gaseous InMe2(iPr-amd)⁺, doublet, cation of: (N,N'-diisopropylacetamidinato)dimethylindium
functional: ωB97X-D3(BJ)
q_Hirshfeld(In): 0.61 e
Hirshfeld partial charge on each Me ligand: -0.11 e
Hirshfeld charge on the N,N'-di-iso-propylacetamidinate: 0.62 e
Hirshfeld atomic spin population of indium: 0.01
Hirshfeld spin population per CH3 ligand: 0
Hirshfeld spin population on the N,N'-diisopropylacetamidinato ligand: 0.99